At the DFT (PBEsol) level, ordered Pt3Si1.5Ge0.5 (No. 12) shows a K0 of 214 GPa.
At the optB86b-vdW level, NbVC (No. 129) shows an electronic DOS in a window of about ±0.2 eV centered on the Fermi energy of 0.442 states/eV per atom.
At the optB88-vdW level, ZrCuGe2 (P4/nmm) shows a calculated energy band gap of 0.00 eV.
At the rVV10 level, Nb2S (No. 129) (+3% uniaxial strain along [110]) (remark: without LO-TO splitting) shows a highest phonon wavenumber at q = 0 (without LO–TO splitting) of 302 cm^-1.
According to HSE06 hybrid DFT, SrIn3 (R-3m) has a calculated energy band gap of 0.00 eV.
At the DFT (PBEsol) level, PtIn2 (Fm-3m) (+0.75% uniaxial strain along [110]) shows a calculated energy band gap of 0.00 eV.
According to optB88-vdW, Hf2ZrSeTe5 (No. 156) (at 4 GPa) has a cell volume per atom of 27.7 Å^3/atom.
At the DFT (PBEsol) level, ordered Sn0.5Ge1.5C (No. 8) shows a ΔEf of 0.54 eV/atom.